Computed values

* BaAgPO4 in I-4: DFT-HSE06 calculated smallest direct gap 4.494 eV
* SnGe3Si6 in I-4m2: MACE-MPA-0 (machine-learned potential) volume 22.6 Å³ per atom